Relaxed structures from a DFT study of these cases:
- a Si vacancy with added 3 H near the interface of SiO2 on Si(001) (model 2)
- a Si vacancy near the interface of SiO2 on Si(001) (model 2)

They can include metastable forms and reference structures, such as a clean host or a free molecule. Learned potentials proposed many of the starting structures, and made any amorphous part.

A periodic cell (H9O84Si166, charge -1), relaxed in r2SCAN:
259
Lattice="12.1738 0 0 0 12.1738 0 0.0833 -0.0539 29.9199" pbc="T T T"
H 12.121 8.185 0.053
Si 9.069 6.95 0.202
Si 7.025 10.746 0.538
Si 4.106 5.25 0.666
O 7.851 7.932 0.66
Si 0.934 0.408 0.815
O 8.609 5.572 0.917
H 3.528 1.234 1.111
Si 10.06 3.009 1.092
O 3.864 6.802 1.055
Si 11.164 7.757 1.089
O 2.044 11.422 1.139
Si 4.913 1.762 1.217
Si 0.022 4.098 1.222
Si 10.908 11.643 1.256
Si 7.316 8.841 1.94
O 2.987 9.103 1.881
Si 6.145 0.054 2.212
Si 8.735 4.595 2.229
Si 1.134 2.335 2.295
Si 4.737 3.761 2.367
Si 3.541 7.653 2.414
Si 9.92 1.15 2.48
Si 12.056 6.072 2.462
Si 10.993 9.656 2.464
Si 2.512 10.566 2.454
Si 6.74 4.279 3.531
Si 5.588 8.003 3.507
Si 7.928 0.664 3.634
Si 9.031 9.191 3.62
Si 4.351 11.499 3.615
Si 2.958 3.007 3.678
Si 1.798 6.68 3.704
Si 10.273 5.462 3.818
Si 0.635 10.226 3.828
Si 11.647 1.814 3.872
Si 6.131 6.129 4.899
Si 3.679 1.168 4.976
Si 7.311 2.484 4.986
Si 2.394 4.841 5.05
Si 9.639 7.352 5.045
Si 4.939 9.718 5.017
Si 8.489 10.997 5.018
Si 0.047 12.111 5.13
Si 10.974 3.659 5.155
Si 1.223 8.434 5.17
Si 5.491 1.838 6.348
Si 4.292 5.481 6.311
Si 1.894 0.568 6.418
Si 9.114 3.039 6.424
Si 7.859 6.706 6.407
Si 11.502 7.89 6.433
Si 3.104 9.099 6.407
Si 6.703 10.365 6.409
Si 10.331 11.546 6.404
Si 0.62 4.273 6.484
Si 6.101 0.024 7.739
Si 4.886 3.662 7.721
Si 3.681 7.274 7.747
Si 9.738 1.201 7.766
Si 1.254 2.404 7.773
Si 8.505 4.875 7.768
Si 12.146 6.09 7.818
Si 7.279 8.534 7.771
Si 10.936 9.733 7.777
Si 2.486 10.929 7.778
Si 7.92 0.596 9.122
Si 11.588 1.784 9.119
Si 3.071 3.04 9.122
Si 6.693 4.254 9.13
Si 1.835 6.713 9.124
Si 5.464 7.918 9.135
Si 9.11 9.126 9.124
Si 0.619 10.335 9.109
Si 4.297 11.594 9.121
Si 10.326 5.462 9.159
Si 3.672 1.216 10.514
Si 7.284 2.399 10.485
Si 10.952 3.6 10.474
Si 2.451 4.875 10.464
Si 6.099 6.099 10.483
Si 9.726 7.321 10.486
Si 1.225 8.54 10.498
Si 4.878 9.775 10.475
Si 8.534 10.954 10.493
Si 12.201 12.138 10.506
Si 9.119 2.974 11.825
Si 0.615 4.247 11.798
Si 4.274 5.49 11.831
Si 7.913 6.741 11.85
Si 11.545 7.939 11.847
Si 3.051 9.205 11.837
Si 6.701 10.373 11.835
Si 1.854 0.562 11.886
Si 5.478 1.825 11.905
Si 10.376 11.514 11.872
Si 8.494 4.839 13.1
Si 12.145 6.077 13.122
Si 3.736 7.384 13.106
Si 9.717 1.144 13.217
Si 1.249 2.434 13.16
Si 4.906 3.698 13.242
Si 7.353 8.609 13.219
Si 11 9.729 13.318
Si 6.034 12.125 13.259
Si 2.432 10.928 13.351
Si 1.849 6.781 14.316
Si 10.28 5.449 14.443
Si 11.595 1.805 14.479
Si 3.111 2.906 14.524
Si 5.553 7.906 14.522
Si 7.87 0.513 14.594
Si 6.75 4.329 14.579
Si 9.15 9.183 14.677
Si 4.293 11.42 14.741
Si 0.615 10.305 14.79
H 2.424 5.575 14.933
H 2.743 3.918 15.544
Si 7.351 2.436 15.826
Si 10.859 3.6 15.782
Si 9.465 7.154 15.849
Si 6.423 6.245 15.919
Si 12.143 0.129 16.025
Si 3.681 1.158 15.958
Si 1.228 8.288 15.992
Si 4.894 9.515 16.106
H 1.396 5.05 16.217
Si 8.487 10.977 16.156
O 7.979 6.692 16.472
Si 4.327 6.069 16.872
Si 0.331 4.543 17.095
Si 11.484 7.344 17.133
Si 5.542 1.953 17.18
Si 9.27 2.576 17.174
Si 10.089 0.267 17.257
Si 1.781 0.932 17.329
Si 3.303 8.145 17.282
Si 6.76 9.938 17.546
O 11.854 5.888 17.812
O 5.26 3.288 18.052
O 6.069 0.842 18.242
H 2.098 12.024 18.294
O 11.358 8.347 18.407
Si 1.432 3.046 18.477
Si 4.259 4.469 18.546
O 9.089 3.364 18.633
O 2.845 3.728 18.911
O 2.993 8.512 18.873
Si 6.035 11.604 19.014
Si 7.352 8.384 19.34
O 9.794 10.212 19.308
O 8.906 7.816 19.356
Si 10.45 11.685 19.439
Si 10.259 8.694 19.52
O 6.336 7.131 19.557
O 4.531 11.4 19.61
O 0.544 2.869 19.83
O 12.027 11.668 19.88
O 4.859 4.961 19.985
Si 8.894 3.22 20.235
O 7.058 11.712 20.279
O 7.867 2.012 20.531
Si 2.958 8.319 20.475
Si 5.381 6.346 20.613
H 7.206 9.219 20.556
O 9.641 0.151 20.695
O 2.312 0.026 20.805
O 10.327 2.909 20.916
O 11.014 8.629 20.937
Si 8.095 0.499 21.046
O 8.254 4.511 20.987
O 4.095 7.272 20.984
O 1.471 7.882 20.95
Si 3.647 11.274 20.951
Si 11.901 2.728 21.202
O 3.244 9.737 21.189
Si 0.737 12.089 21.183
Si 12.218 7.877 21.703
O 0.132 1.281 21.801
O 11.728 6.341 21.788
O 6.252 5.931 21.933
O 4.541 11.726 22.217
O 0.123 3.818 22.314
Si 7.324 4.77 22.3
O 0.661 10.95 22.304
H 7.9 0.372 22.494
O 6.606 3.379 22.757
Si 12.005 5.263 22.942
O 0.108 8.595 23.171
O 8.219 5.225 23.586
Si 12.219 10.17 23.555
O 1.14 5.773 23.722
Si 4.583 0.001 23.758
O 4.951 1.567 23.769
O 10.708 10.718 23.786
O 10.799 5.29 24.003
Si 6.112 2.623 24.1
O 3.128 11.899 24.415
Si 9.408 4.783 24.599
O 5.696 11.385 24.613
O 9.528 3.166 24.708
O 8.199 10.636 24.764
O 7.317 1.827 24.855
O 0.956 10.454 24.876
O 3.232 5.201 25.016
O 5.599 6.351 24.956
O 6.317 8.873 24.952
Si 9.722 11.084 25.015
O 5.493 3.738 25.084
O 9.667 0.527 25.219
Si 1.648 5.394 25.189
Si 6.718 10.388 25.339
Si 8.832 1.903 25.434
Si 4.742 5.09 25.495
Si 2.376 10.957 25.483
O 0.969 3.97 25.615
Si 6.043 7.596 25.882
O 3.313 9.696 25.877
O 9.199 5.446 26.067
O 1.284 6.615 26.196
O 10.294 10.173 26.223
O 2.91 2.443 26.564
O 7.378 7.24 26.721
O 0.449 1.548 26.817
Si 1.376 2.903 26.771
O 4.857 7.904 26.939
O 2.14 11.738 26.877
O 8.792 2.228 27.016
O 6.665 10.539 26.972
O 4.728 5.156 27.114
H 3.626 2.651 27.175
Si 8.278 6.017 27.269
Si 3.729 8.994 27.285
O 12.014 8.498 27.489
Si 1.089 7.427 27.586
Si 11.12 9.868 27.566
Si 0.898 0.221 27.668
O 7.305 4.808 27.76
O 11.996 11.205 27.848
O 2.422 8.295 27.93
O 5.428 2.915 28.077
O 1.141 3.685 28.151
Si 5.769 4.507 28.15
O 5.503 0.294 28.262
O 4.412 10.057 28.314
Si 5.831 10.866 28.352
O 9.282 0.148 28.492
Si 8.882 1.718 28.53
O 9.153 6.589 28.513
O 0.914 6.275 28.729
O 9.998 9.78 28.759
Si 5.864 1.674 29.04
O 1.274 0.734 29.161
O 7.459 1.823 29.284
Si 1.308 4.785 29.301
O 9.881 2.645 29.399
O 5.49 5.128 29.607
Si 9.39 11.09 29.583
O 2.881 4.726 29.747

A periodic cell (H9O84Si166, charge -1), relaxed in r2SCAN:
259
Lattice="12.1738 0 0 0 12.1738 0 0.0833 -0.0539 29.9199" pbc="T T T"
H 12.122 8.183 0.054
Si 9.072 6.95 0.203
Si 7.025 10.746 0.539
Si 4.106 5.246 0.668
O 7.852 7.928 0.662
Si 0.935 0.407 0.815
O 8.615 5.567 0.91
H 3.53 1.233 1.103
Si 10.062 3.008 1.09
O 3.856 6.797 1.053
Si 11.166 7.756 1.091
O 2.042 11.418 1.136
Si 4.915 1.761 1.217
Si 0.025 4.097 1.224
Si 10.908 11.643 1.255
Si 7.316 8.839 1.941
O 2.985 9.1 1.878
Si 6.146 0.052 2.213
Si 8.735 4.593 2.226
Si 1.135 2.333 2.298
Si 4.737 3.758 2.37
Si 3.539 7.65 2.413
Si 9.92 1.149 2.479
Si 12.057 6.069 2.465
Si 10.992 9.656 2.465
Si 2.511 10.563 2.452
Si 6.741 4.278 3.529
Si 5.586 8 3.505
Si 7.929 0.661 3.635
Si 9.03 9.189 3.622
Si 4.348 11.497 3.613
Si 2.958 3.003 3.681
Si 1.798 6.678 3.707
Si 10.272 5.46 3.818
Si 0.636 10.223 3.828
Si 11.646 1.811 3.874
Si 6.13 6.127 4.897
Si 3.678 1.163 4.98
Si 7.31 2.482 4.985
Si 9.639 7.35 5.045
Si 4.934 9.716 5.014
Si 8.49 10.994 5.021
Si 2.393 4.837 5.051
Si 0.048 12.107 5.131
Si 10.972 3.656 5.156
Si 1.221 8.432 5.171
Si 5.491 1.833 6.348
Si 4.291 5.478 6.311
Si 1.894 0.561 6.423
Si 9.112 3.035 6.425
Si 7.856 6.705 6.406
Si 11.502 7.885 6.436
Si 3.103 9.094 6.409
Si 6.698 10.363 6.405
Si 10.335 11.539 6.409
Si 0.618 4.269 6.486
Si 6.096 0.018 7.741
Si 4.882 3.657 7.72
Si 3.677 7.268 7.749
Si 9.739 1.197 7.767
Si 1.252 2.399 7.775
Si 8.502 4.873 7.767
Si 12.146 6.085 7.821
Si 7.274 8.534 7.766
Si 10.94 9.726 7.784
Si 2.485 10.921 7.783
Si 7.921 0.587 9.119
Si 11.585 1.781 9.123
Si 3.068 3.036 9.125
Si 6.688 4.252 9.128
Si 1.835 6.706 9.13
Si 5.463 7.916 9.132
Si 9.105 9.119 9.12
Si 0.625 10.318 9.123
Si 4.297 11.579 9.127
Si 10.32 5.46 9.156
Si 3.667 1.206 10.511
Si 7.284 2.395 10.476
Si 10.952 3.604 10.474
Si 2.446 4.866 10.473
Si 6.091 6.098 10.48
Si 9.732 7.321 10.483
Si 1.229 8.522 10.522
Si 4.861 9.755 10.487
Si 8.535 10.945 10.492
Si 12.199 12.129 10.506
Si 9.117 2.967 11.819
Si 0.604 4.258 11.808
Si 4.271 5.493 11.834
Si 7.911 6.733 11.837
Si 6.696 10.365 11.827
Si 1.853 0.548 11.886
Si 5.481 1.813 11.893
Si 11.549 7.911 11.864
Si 3.056 9.152 11.883
Si 10.377 11.5 11.875
Si 1.237 2.429 13.144
Si 8.501 4.839 13.092
Si 9.719 1.138 13.21
Si 4.899 3.684 13.217
Si 12.19 6.09 13.165
Si 3.659 7.315 13.179
Si 7.359 8.603 13.206
Si 11.015 9.716 13.318
Si 6.037 12.12 13.25
Si 2.427 10.91 13.35
Si 10.289 5.447 14.435
Si 11.588 1.809 14.474
Si 3.093 2.922 14.498
Si 1.883 6.548 14.47
Si 5.539 7.933 14.492
Si 7.873 0.508 14.585
Si 6.752 4.295 14.555
Si 9.156 9.179 14.671
Si 4.286 11.443 14.727
Si 0.622 10.298 14.8
H 2.689 3.958 15.475
Si 7.351 2.421 15.831
Si 10.846 3.596 15.782
H 3.752 5.629 15.8
Si 9.478 7.151 15.838
Si 3.665 1.179 15.944
Si 6.46 6.254 15.859
Si 1.22 8.248 15.922
Si 12.139 0.133 16.016
H 1.375 5.051 16.037
Si 4.893 9.553 16.089
Si 8.497 10.977 16.146
O 7.968 6.705 16.454
Si 0.371 4.53 17.027
Si 4.407 6.164 17.048
Si 11.506 7.338 17.121
Si 5.528 1.943 17.168
Si 9.268 2.568 17.178
Si 10.091 0.267 17.252
Si 1.774 0.938 17.322
Si 3.246 8.255 17.272
Si 6.761 9.957 17.53
O 11.932 5.883 17.765
O 5.251 3.297 18.027
O 6.038 0.852 18.26
H 2.104 12.032 18.286
O 11.345 8.3 18.422
Si 1.427 3.049 18.456
O 9.075 3.357 18.638
Si 4.261 4.433 18.607
O 2.84 3.721 18.938
O 3.027 8.573 18.884
Si 6.034 11.604 19.014
Si 7.32 8.383 19.319
O 9.797 10.201 19.29
O 8.873 7.82 19.362
Si 10.454 11.675 19.427
O 6.289 7.12 19.494
Si 10.243 8.679 19.517
O 4.538 11.371 19.619
O 0.523 2.901 19.804
O 12.032 11.656 19.869
O 4.878 4.941 20.025
Si 8.89 3.216 20.24
O 7.068 11.706 20.269
Si 2.958 8.339 20.481
H 7.136 9.191 20.549
O 7.868 2.006 20.553
Si 5.385 6.353 20.617
O 9.648 0.142 20.685
O 2.318 0.017 20.796
O 10.324 2.911 20.921
O 1.462 7.906 20.923
O 10.99 8.62 20.94
Si 8.104 0.487 21.047
O 8.249 4.513 20.983
O 4.083 7.264 20.967
Si 3.655 11.273 20.962
Si 11.902 2.739 21.186
O 3.257 9.736 21.229
Si 0.741 12.089 21.168
Si 12.214 7.885 21.692
O 0.146 1.29 21.771
O 11.746 6.343 21.779
O 6.284 5.975 21.923
O 4.551 11.744 22.218
O 0.129 3.821 22.305
Si 7.331 4.787 22.3
O 0.659 10.96 22.299
H 7.91 0.344 22.493
O 6.584 3.412 22.755
Si 12.016 5.266 22.936
O 0.115 8.602 23.159
O 8.23 5.23 23.585
Si 12.223 10.176 23.55
O 1.15 5.773 23.72
Si 4.59 0.013 23.762
O 4.955 1.58 23.771
O 10.711 10.72 23.783
O 10.806 5.3 23.993
Si 6.113 2.64 24.099
O 3.134 11.906 24.414
Si 9.42 4.79 24.599
O 5.704 11.397 24.614
O 9.544 3.174 24.71
O 7.329 1.846 24.835
O 8.203 10.639 24.764
O 6.318 8.88 24.947
O 0.962 10.459 24.868
O 3.236 5.209 25.021
O 5.603 6.356 24.955
Si 9.727 11.088 25.014
O 5.496 3.744 25.096
O 9.67 0.533 25.211
Si 1.651 5.393 25.191
Si 6.722 10.394 25.34
Si 8.84 1.911 25.43
Si 4.745 5.098 25.503
Si 2.381 10.962 25.481
O 0.976 3.966 25.609
Si 6.048 7.603 25.88
O 3.318 9.7 25.872
O 9.206 5.454 26.066
O 1.278 6.612 26.197
O 10.302 10.179 26.22
O 2.913 2.443 26.576
O 7.385 7.246 26.714
O 0.452 1.548 26.815
Si 1.377 2.904 26.773
O 4.863 7.911 26.935
O 2.142 11.739 26.875
O 8.791 2.228 27.012
O 6.667 10.541 26.971
O 4.733 5.167 27.12
H 3.626 2.662 27.186
Si 8.284 6.024 27.268
Si 3.732 8.999 27.281
O 12.016 8.499 27.489
Si 1.091 7.428 27.587
Si 11.122 9.87 27.567
Si 0.902 0.222 27.669
O 7.309 4.815 27.758
O 12.001 11.205 27.849
O 2.425 8.297 27.922
O 5.433 2.921 28.077
O 1.132 3.693 28.146
Si 5.775 4.513 28.155
O 5.507 0.298 28.259
O 4.413 10.062 28.31
Si 5.833 10.87 28.354
O 9.282 0.148 28.489
Si 8.884 1.719 28.528
O 9.157 6.596 28.512
O 0.923 6.279 28.733
O 9.998 9.781 28.755
Si 5.866 1.677 29.04
O 1.276 0.736 29.161
O 7.462 1.827 29.282
Si 1.311 4.785 29.303
O 9.885 2.644 29.395
O 5.495 5.128 29.613
Si 9.39 11.091 29.582
O 2.887 4.717 29.74

A periodic cell (H9O84Si166, net moment 1 μB), relaxed in r2SCAN:
259
Lattice="12.1738 0 0 0 12.1738 0 0.0833 -0.0539 29.9199" pbc="T T T"
H 12.125 8.174 0.055
Si 9.07 6.942 0.203
Si 7.028 10.74 0.538
Si 4.111 5.24 0.665
O 7.854 7.925 0.661
Si 0.935 0.401 0.819
O 8.608 5.566 0.921
H 3.53 1.224 1.112
Si 10.065 3.001 1.091
O 3.865 6.791 1.056
Si 11.165 7.748 1.089
O 2.045 11.415 1.142
Si 4.915 1.753 1.217
Si 0.028 4.09 1.219
Si 10.91 11.636 1.258
Si 7.317 8.834 1.938
O 2.987 9.092 1.884
Si 6.148 0.045 2.212
Si 8.736 4.583 2.228
Si 1.135 2.327 2.299
Si 4.738 3.75 2.369
Si 3.542 7.642 2.413
Si 9.922 1.142 2.482
Si 12.056 6.061 2.462
Si 10.994 9.647 2.464
Si 2.514 10.556 2.454
Si 6.74 4.264 3.533
Si 5.589 7.991 3.505
Si 7.931 0.652 3.636
Si 9.032 9.18 3.62
Si 4.354 11.488 3.615
Si 2.959 2.995 3.68
Si 1.798 6.668 3.703
Si 10.274 5.45 3.818
Si 0.636 10.214 3.827
Si 11.648 1.804 3.876
Si 6.13 6.116 4.896
Si 3.678 1.154 4.978
Si 7.308 2.468 4.99
Si 2.392 4.829 5.05
Si 9.638 7.34 5.043
Si 4.94 9.705 5.016
Si 8.492 10.984 5.02
Si 0.049 12.097 5.13
Si 10.971 3.647 5.157
Si 1.223 8.422 5.167
Si 4.291 5.468 6.308
Si 1.895 0.552 6.421
Si 5.488 1.818 6.353
Si 9.111 3.026 6.426
Si 7.857 6.694 6.405
Si 11.502 7.875 6.43
Si 3.104 9.085 6.404
Si 6.705 10.349 6.408
Si 10.336 11.53 6.407
Si 0.618 4.26 6.484
Si 6.095 0 7.746
Si 4.882 3.648 7.718
Si 3.679 7.26 7.744
Si 9.738 1.186 7.764
Si 1.251 2.39 7.772
Si 8.5 4.864 7.767
Si 12.144 6.077 7.817
Si 7.279 8.519 7.771
Si 10.94 9.713 7.779
Si 2.486 10.909 7.779
Si 7.921 0.577 9.116
Si 11.585 1.771 9.119
Si 3.069 3.024 9.119
Si 6.686 4.242 9.127
Si 1.835 6.698 9.122
Si 5.461 7.906 9.132
Si 9.113 9.108 9.125
Si 0.624 10.31 9.114
Si 4.292 11.56 9.132
Si 10.321 5.45 9.155
Si 3.669 1.196 10.506
Si 7.286 2.384 10.472
Si 10.945 3.592 10.471
Si 2.445 4.859 10.461
Si 6.092 6.091 10.478
Si 9.732 7.305 10.492
Si 1.231 8.512 10.513
Si 4.862 9.737 10.499
Si 8.532 10.936 10.489
Si 12.195 12.116 10.497
Si 9.114 2.958 11.819
Si 0.611 4.229 11.794
Si 4.273 5.465 11.827
Si 7.907 6.727 11.842
Si 6.696 10.36 11.831
Si 1.853 0.53 11.868
Si 5.485 1.797 11.885
Si 11.556 7.914 11.864
Si 3.043 9.14 11.891
Si 10.373 11.496 11.867
Si 1.235 2.4 13.129
Si 8.486 4.829 13.09
Si 12.145 6.044 13.148
Si 9.714 1.128 13.208
Si 4.907 3.664 13.209
Si 3.704 7.292 13.183
Si 7.36 8.601 13.207
Si 11.002 9.716 13.317
Si 6.038 12.115 13.254
Si 2.429 10.911 13.352
Si 10.262 5.434 14.447
Si 1.789 6.766 14.397
Si 11.585 1.8 14.462
Si 3.091 2.907 14.471
Si 5.552 7.943 14.517
Si 7.873 0.503 14.588
Si 6.747 4.287 14.562
Si 9.148 9.184 14.679
Si 4.282 11.456 14.731
Si 0.603 10.335 14.787
H 2.674 3.991 15.39
Si 7.37 2.418 15.835
Si 10.87 3.594 15.774
H 3.788 5.585 15.821
Si 9.467 7.156 15.841
Si 6.46 6.248 15.869
Si 12.132 0.145 16.023
Si 3.671 1.196 15.954
H 1.378 5.173 15.972
Si 1.186 8.332 16
Si 4.891 9.571 16.101
Si 8.496 10.98 16.156
O 7.965 6.7 16.462
Si 0.413 4.574 16.965
Si 4.403 6.163 17.059
Si 5.546 1.951 17.177
Si 9.288 2.579 17.187
Si 11.476 7.346 17.152
Si 10.091 0.269 17.267
Si 1.774 0.943 17.32
Si 3.253 8.265 17.29
Si 6.764 9.959 17.545
O 11.943 5.885 17.741
O 5.279 3.318 18.019
O 6.025 0.855 18.271
H 2.104 12.05 18.297
Si 1.445 3.071 18.414
O 11.316 8.271 18.471
O 9.075 3.379 18.63
Si 4.276 4.43 18.622
O 2.861 3.699 18.933
O 3.034 8.565 18.897
Si 6.038 11.607 19.027
Si 7.294 8.387 19.348
O 9.783 10.206 19.284
O 8.847 7.83 19.412
Si 10.455 11.672 19.442
O 6.259 7.125 19.501
Si 10.217 8.688 19.56
O 4.548 11.349 19.625
O 0.457 2.991 19.704
O 12.034 11.635 19.87
O 4.876 4.939 20.038
Si 8.883 3.232 20.235
O 7.081 11.71 20.27
O 7.871 2.01 20.528
Si 2.948 8.336 20.499
Si 5.373 6.353 20.64
H 7.085 9.203 20.566
O 9.655 0.147 20.696
O 2.329 0.006 20.769
O 10.316 2.928 20.913
O 1.441 7.921 20.914
O 8.234 4.524 20.974
O 4.061 7.251 20.983
O 10.976 8.664 20.974
Si 3.661 11.265 20.97
Si 8.109 0.501 21.051
Si 11.904 2.788 21.127
O 3.257 9.731 21.24
Si 0.753 12.104 21.153
O 0.187 1.343 21.683
Si 12.206 7.916 21.712
O 11.723 6.382 21.797
O 6.281 5.98 21.936
O 0.151 3.864 22.24
O 4.55 11.745 22.222
Si 7.333 4.791 22.309
O 0.662 11.022 22.325
H 7.908 0.373 22.496
O 6.594 3.412 22.759
Si 12.02 5.281 22.928
O 0.141 8.643 23.165
O 8.243 5.236 23.58
Si 12.23 10.214 23.566
O 1.155 5.779 23.713
Si 4.594 0.016 23.769
O 4.959 1.582 23.763
O 10.712 10.736 23.79
O 10.818 5.274 23.991
Si 6.115 2.64 24.104
O 3.14 11.914 24.423
Si 9.426 4.785 24.601
O 5.709 11.397 24.614
O 9.536 3.169 24.713
O 7.326 1.84 24.841
O 8.205 10.638 24.765
O 6.321 8.878 24.946
O 0.964 10.487 24.887
O 3.238 5.209 25.017
O 5.606 6.353 24.957
Si 9.726 11.09 25.024
O 5.498 3.745 25.096
O 9.668 0.533 25.226
Si 1.652 5.394 25.186
Si 6.725 10.391 25.341
Si 8.835 1.909 25.439
Si 4.745 5.097 25.505
Si 2.39 10.974 25.496
O 0.975 3.967 25.601
Si 6.052 7.601 25.88
O 3.32 9.705 25.878
O 9.213 5.454 26.064
O 1.278 6.611 26.194
O 10.303 10.174 26.224
O 2.918 2.451 26.555
O 7.389 7.245 26.715
O 0.457 1.548 26.816
Si 1.381 2.904 26.764
O 4.865 7.908 26.934
O 2.157 11.748 26.893
O 8.783 2.23 27.02
O 6.669 10.537 26.973
O 4.731 5.162 27.122
H 3.629 2.649 27.175
Si 8.286 6.02 27.265
Si 3.735 8.995 27.284
O 12.019 8.495 27.492
Si 1.094 7.425 27.585
Si 11.128 9.867 27.568
Si 0.905 0.224 27.673
O 7.309 4.811 27.751
O 12.006 11.203 27.85
O 2.428 8.292 27.923
O 5.436 2.915 28.078
O 1.144 3.69 28.14
Si 5.776 4.507 28.151
O 5.509 0.292 28.262
O 4.416 10.055 28.317
Si 5.834 10.864 28.353
O 9.282 0.144 28.492
Si 8.882 1.715 28.533
O 9.158 6.585 28.515
O 0.926 6.274 28.733
O 10.005 9.778 28.759
Si 5.868 1.672 29.04
O 1.272 0.739 29.169
O 7.462 1.819 29.294
Si 1.315 4.781 29.297
O 9.886 2.637 29.4
O 5.5 5.12 29.613
Si 9.393 11.086 29.581
O 2.888 4.712 29.746
